Computed values

ordered In₀.₅Al₀.₅N in Pca2₁, No. 29 by PBEsol => volume 12.7 Å³/atom
In₃La₆PSe₂ in C2/m, No. 12 by PBEsol => density of electronic states g(E) within roughly 0.4 eV on either side of the Fermi level 0.741 states/eV per atom, GH 24.77 GPa, aggregate Young's modulus Y (VRH) 64.91 GPa, ν_VRH 0.310, longitudinal wave velocity of the polycrystalline aggregate 3.789 km s⁻¹, polycrystalline shear wave velocity 1.987 km s⁻¹
CoNbPb in P-62m, No. 189 by PBEsol => density of electronic states g(E) within roughly 0.2 eV on either side of the Fermi level 1.111 states/eV per atom, spin polarization near EF 5.22 %, highest spin moment of any atom 0.418 Bohr magnetons
LaPtAlO6 in P312 by r²SCAN+rVV10 => density of electronic states g(E) within roughly 0.2 eV on either side of the Fermi level 0.889 states/eV per atom
SnPd3Te6 in R3m by LDA => density of electronic states g(E) within roughly 0.2 eV on either side of the Fermi level 0.478 states/eV per atom
HfZr2CoNi2Al3 in Amm2, +2% biaxial strain in the (001) plane by r2SCAN => density of electronic states g(E) within roughly 0.2 eV on either side of the Fermi level 0.648 states/eV per atom, strain energy 8.892 meV/atom, mean biaxial stress (tension positive) 4.420 GPa
ordered Ge₀.₆Sn₀.₄Se₀.₂Te₀.₈ in Imm2, No. 44, (001) biaxial strain, ε = +2% by SevenNet-l3i5 (machine-learned potential) => strain energy 5.825 meV/atom, mean biaxial stress (tension positive) 1.577 GPa
Ca5Bi2O2 in P4/mmm, +3.6% biaxial strain in the (001) plane, other dimensions held by GW (G0W0@HSE06) => calculated direct band gap 2.268 eV, median ħω of optical transitions 5.063 eV
HfSe₆V₂ in C2/m, No. 12, in the unit cell of HfPt₂Se₆ by optPBE-vdW => density of electronic states g(E) within roughly 0.2 eV on either side of the Fermi level 0.725 states/eV per atom, spin polarization near EF 80.24 %, highest spin moment of any atom 1.334 Bohr magnetons
Au₅BiNi in P4/mmm, No. 123 by LDA (remark: without LO-TO splitting) => highest phonon wavenumber at q = 0 (without LO–TO splitting) 186 1/cm
AgO₂Sr in Cmmm, No. 65 by r2SCAN => calculated Eg 0.00 eV
ordered AgBr₀.₅I₀.₅ in P4/mmm, No. 123, in the unit cell of Na₂BrI by LDA => K0 23 GPa
LaMoO₄ in I4₁/a, No. 88 by PET-OMat-S (machine-learned potential) => elastic stiffness coefficient c11 150.8 GPa, elastic stiffness coefficient c12 125.0 GPa, elastic stiffness coefficient c13 68.45 GPa, elastic stiffness coefficient c33 141.3 GPa, elastic stiffness coefficient c44 31.96 GPa
S₂Sc₃Si in Immm, No. 71, (001) biaxial strain, ε = -0.5% by HSE06 => volume 18.4 Å³/atom
C₁₇Fe₅O₁₆Pt in P-1, No. 2 by rVV10 => volume 14.4 Å³/atom
Pt₃S₅Se₅Ti₂ in P3m1, No. 156 by HSE06+D3(BJ) (remark: doubtful: it includes the strain energy of another functional's geometry) => formation energy -0.82 eV/atom
F₅GaSn in C2/c, No. 15 by PBEsol+D3(BJ) => calculated Eg 3.51 eV
hexagonal cesium nickel fluoride in P6₃/mmc, No. 194, spins antiparallel between neighbouring (0001) planes by r2SCAN => magnetic moment per atom 0.00 Bohr magnetons per atom; vs lab value: CsNiF3 (phase not stated): saturation moment per atom 0.12 μB (4.2 K, not the form ordering near 2.7 K)
Ba2Ag4Sn3Pb in P-4m2 by HSE06 => calculated Eg 0.00 eV
ordered Ba₂Sn₀.₇₅Ge₀.₂₅P₂ in P1, No. 1 by PBEsol => volume 30.0 Å³/atom
Mo4RhPt2Ni in Amm2 by MACE-MPA-0 (machine-learned potential) => formation energy -0.12 eV/atom
AgAl₄CuNiPt in Pmmm, No. 47 by r2SCAN => density of electronic states g(E) within roughly 0.2 eV on either side of the Fermi level 0.210 states/eV per atom
Fe₅Ni₄Si₃ in C2/m, No. 12 by HSE06 => calculated Eg 0.00 eV
In2AsSb2P5 in I-4m2 by OFR2 => formation energy 0.16 eV/atom